PBEsol predicts that Cs4NaLiSb2Cl12 in I4/mmm (-2% uniaxial strain along [001]) has an a of 10.69 Å, a unit-cell edge length c of 10.36 Å, a density ρ of 3.453 g cm⁻³, a mean nearest-neighbor separation of 2.804 Å, a shortest Cs nearest-neighbour distance of 3.722 Å and a maximum first-shell bond length around cesium of 3.782 Å.
PBE+U predicts that triclinic ClGdO4Re in P-1 has an a of 6.386 Å, a unit-cell edge length b of 6.393 Å and a unit-cell edge length c of 7.026 Å.